- Mn$_2$VTe$_4$ (C2/m, no. 12): r²SCAN logarithmic derivative of the magnetic moment with respect to volume 0.34, bulk modulus (K) 53.2 GPa
- Fe$_3$Sn$_4$ (C2/m, no. 12): r²SCAN logarithmic derivative of the magnetic moment with respect to volume 0.92, bulk modulus (K) 82.7 GPa
- VWPt6 (P-6m2): r²SCAN logarithmic derivative of the magnetic moment with respect to volume 2.04, bulk modulus (K) 276 GPa
- HfFeIr$_4$Zn$_2$ (P4/mmm, no. 123): r²SCAN logarithmic derivative of the magnetic moment with respect to volume 0.39, bulk modulus (K) 238 GPa